DFT results

When Cu2NiCo2 (P3m1) (uniaxial strain ∥ [0001]: +0.75%) is calculated with DFT-PBEsol, the avg. transverse strain εT is -0.167 %.
When GaAlIn2As4 (Pm) (ε = +1.5% along [100], all other strain components zero) is calculated with DFT-PBEsol, the total energy per atom referenced to zero strain is 1.913 meV per atom and the tension-positive uniaxial stress is 1.599 GPa.
In experiments on HfSiO4 (hafnon (zircon structure), I41/amd), the formation enthalpy is -2050.6 kJ/mol (298 K, drop solution calorimetry). When HfSiO4 (R-3m) is calculated with DFT-PBEsol (remark: doubtful: it includes the strain energy of another functional's geometry), the ΔEf is -3.00 eV atom⁻¹.
When SnPb4Te5 (C2/m) is calculated with DFT-PBEsol, the atomic volume is 33.0 A^3/atom.